- Ia-3 phase of In2O3 with rhenium incorporated at 3.12% of its indium sites (9.5×10²⁰ dopants per cm³), periodic array of neutral dopants, site beside 6 O, at the undoped r2SCAN lattice, site symmetry -3, no spin-orbit coupling: HSE06 on r2SCAN geometries (remark: not checked against measurements) average minority-spin Re d-level energy in the conduction band above the valence-band edge 4.98 eV, onset of the minority-spin Re d-derived conduction-band states above the VBM 4.80 eV, top of the spin-minority Re d states lying in the conduction band relative to the valence band maximum 5.29 eV, electron filling of the minority-spin rhenium d level within the conduction band 0.0 %, Re projection of the minority-spin Re d-like band in the CB 47 %